Computed values

[SCAN] rhombohedral ordered Hf0.6Zr0.4N [#166]: V/N = 11.6 Å³ per atom
[PET-OMat-S (machine-learned potential)] hexagonal Ta3C2 [#194]: V/N = 13.4 Å³ per atom